Calculated properties

Compound, Functional, Remark, Result
surface reaction between MoOCl3* and BH2* giving MoOCl2* and BH2Cl* on molybdenum (110), harmonic transition-state theory on optB88-vdW//rev-vdW-DF2, "the same calculation in rev-vdW-DF2 missed its lab check on barriers; only an estimate, as no saddle converged", "base-10 logarithm of the per-site forward rate constant in s⁻¹ at 200 °C and unit coverages 1.0; base-10 logarithm of the per-site forward rate constant in s⁻¹ at 300 °C and unit coverages 3.0; base-10 logarithm of the per-site forward rate constant in s⁻¹ at 400 °C and unit coverages 4.5; lg(k_rev/s⁻¹) at 300 °C, site-normalised, unit coverages 8.3"
elementary step CCHCCH2O* + O* → CCHCCHO* + OH* on Ru(10-11), harmonic transition-state theory on RPBE//rev-vdW-DF2, -, "base-10 logarithm of the per-site forward rate constant in s⁻¹ at 200 °C and unit coverages -3.3; base-10 logarithm of the per-site forward rate constant in s⁻¹ at 300 °C and unit coverages -0.4; base-10 logarithm of the per-site forward rate constant in s⁻¹ at 400 °C and unit coverages 1.7; lg(k_rev/s⁻¹) at 300 °C, site-normalised, unit coverages -0.6"
surface step NbCl* + H* → Nb* + HCl* over Si-terminated NbSi2(10-12), harmonic transition-state theory on optB88-vdW//rev-vdW-DF2, the same calculation in rev-vdW-DF2 missed its lab check on barriers, base-10 logarithm of the per-site forward rate constant in s⁻¹ at 200 °C and unit coverages -16.4; base-10 logarithm of the per-site forward rate constant in s⁻¹ at 300 °C and unit coverages -11.2; base-10 logarithm of the per-site forward rate constant in s⁻¹ at 400 °C and unit coverages -7.6
SiH3F* dissociation into SiH2F* and H* on the Si-terminated C49-TiSi2(021) surface (a < c < b), harmonic transition-state theory on optB88-vdW//rev-vdW-DF2, the same calculation in rev-vdW-DF2 missed its lab check on barriers, "log10(k_1/s⁻¹), forward step, T = 200 °C 10.9; log10(k_1/s⁻¹), forward step, T = 300 °C 11.2; log10(k_1/s⁻¹), forward step, T = 400 °C 11.4; lg(k_rev/s⁻¹) at 300 °C, site-normalised, unit coverages 4.0; log10 of the reactive sticking coefficient at 300 °C -1.7"
elementary step IrCl3* + Zn* → IrCl2* + ZnCl* on Ir(111), harmonic transition-state theory on r2SCAN+rVV10//rev-vdW-DF2, "the same calculation in rev-vdW-DF2 missed its lab check on barriers; the saddle is only one stage's, and another may be higher; DFT didn't follow the whole path", base-10 logarithm of the per-site forward rate constant in s⁻¹ at 200 °C and unit coverages 11.7; base-10 logarithm of the per-site forward rate constant in s⁻¹ at 300 °C and unit coverages 11.9; base-10 logarithm of the per-site forward rate constant in s⁻¹ at 400 °C and unit coverages 12.0
*Ni(PF3)3 → *Ni(PF3)2 + *PF3 on the Si-terminated (111) facet of NiSi2, harmonic transition-state theory on rev-vdW-DF2, this method missed its lab check on barriers; the saddle has no imaginary mode on a rigid slab, "log10(k_1/s⁻¹), forward step, T = 200 °C 11.3; log10(k_1/s⁻¹), forward step, T = 300 °C 11.5; log10(k_1/s⁻¹), forward step, T = 400 °C 11.7; lg(k_rev/s⁻¹) at 300 °C, site-normalised, unit coverages 10.4"
the reaction CH3C(CH)OH* → CH2C(CH)OH* + H* on Pt(111), harmonic transition-state theory on r2SCAN+rVV10//rev-vdW-DF2, the same calculation in rev-vdW-DF2 missed its lab check on barriers, "log10(k_1/s⁻¹), forward step, T = 200 °C 5.0; log10(k_1/s⁻¹), forward step, T = 300 °C 6.4; log10(k_1/s⁻¹), forward step, T = 400 °C 7.3; lg(k_rev/s⁻¹) at 300 °C, site-normalised, unit coverages 4.4"
surface reaction CH3C(C)(CH3)NH2_ads → CH3C(C)CH3_ads + NH2_ads over Ni(111), harmonic transition-state theory on rev-vdW-DF2, this method missed its lab check on barriers, "log10(k_1/s⁻¹), forward step, T = 200 °C 3.0; log10(k_1/s⁻¹), forward step, T = 300 °C 4.9; log10(k_1/s⁻¹), forward step, T = 400 °C 6.2; lg(k_rev/s⁻¹) at 300 °C, site-normalised, unit coverages 1.5"
splitting of CH3N(C)CH2CHNC* into CH3N(C)CH2CH* + CN* on the mixed aluminum/cobalt-terminated CoAl(110) surface, harmonic transition-state theory on r2SCAN+rVV10//rev-vdW-DF2, the same calculation in rev-vdW-DF2 missed its lab check on barriers; the slab's lower magnetic state isn't used, "log10(k_1/s⁻¹), forward step, T = 200 °C 5.5; log10(k_1/s⁻¹), forward step, T = 300 °C 6.9; log10(k_1/s⁻¹), forward step, T = 400 °C 7.8"
bond cleavage in adsorbed CH2NH yielding CH2N* + H* on the Mo/Si termination of tetragonal MoSi2(110), harmonic transition-state theory on r2SCAN+rVV10//rev-vdW-DF2, the same calculation in rev-vdW-DF2 missed its lab check on barriers, "log10(k_1/s⁻¹), forward step, T = 200 °C -2.2; log10(k_1/s⁻¹), forward step, T = 300 °C 0.7; log10(k_1/s⁻¹), forward step, T = 400 °C 2.6; lg(k_rev/s⁻¹) at 300 °C, site-normalised, unit coverages -0.5; log10 of the reactive sticking coefficient at 300 °C 0.0"
decomposition of surface-bound cyclo[CH(SiI)CHCHCHCH] to surface cyclopentadienyl and surface SiI on Mo3Si(110) terminated by Si, harmonic transition-state theory on rev-vdW-DF2, "this method missed its lab check on barriers; the barrier may be far too high, as the path may not begin at the reactant's lowest pose; no saddle was found on the path", "log10(k_1/s⁻¹), forward step, T = 200 °C 7.1; log10(k_1/s⁻¹), forward step, T = 300 °C 8.3; log10(k_1/s⁻¹), forward step, T = 400 °C 9.1; lg(k_rev/s⁻¹) at 300 °C, site-normalised, unit coverages 7.9"
decomposition of chemisorbed or physisorbed Al(CH3)2Cl to surface-bound Al(CH3)2 and Cl on Al/Ir-terminated IrAl(110), harmonic transition-state theory on rev-vdW-DF2, this method missed its lab check on barriers, "log10(k_1/s⁻¹), forward step, T = 200 °C 8.0; log10(k_1/s⁻¹), forward step, T = 300 °C 8.9; log10(k_1/s⁻¹), forward step, T = 400 °C 9.6; lg(k_rev/s⁻¹) at 300 °C, site-normalised, unit coverages 10.5; log10 of the reactive sticking coefficient at 300 °C 0.0"